First-principles data

* third activated complex of the reaction in which HF splits the gallium–arsenic bond of Ga(OH)2(H2O)-AsH2 (a cluster mimicking GaAs) in aqueous solution, 2 further explicit waters, etchant at 1 mol/L, a path on which the metal first binds the new group; at this point: Ga-As breaks: ωB97M-V/SMD//B3LYP-D4 Ga-As Wiberg bond order (bond to the leaving group) 0.08, intrinsic atomic orbital charge on the central Ga 1.40 e, intrinsic atomic orbital charge on the leaving As 0.13 e
* first intermediate in the aqueous cleavage of the Ga-As bond of Ga(OH)2(H2O)-AsH2 (a cluster model of GaAs) by acetic acid, 3 further explicit waters, etchant at 1 mol/L, a path on which the metal first binds the new group; at this point: with the bond whole and a new group other than water on the metal: ωB97M-V/SMD//B3LYP-D4 Ga-As Wiberg bond order (bond to the leaving group) 0.99, intrinsic atomic orbital charge on the central Ga 1.03 e, intrinsic atomic orbital charge on the leaving As -0.10 e